- PdAu2 (C2/m): DFT (r2SCAN) average volume per atom 17 Å³ per atom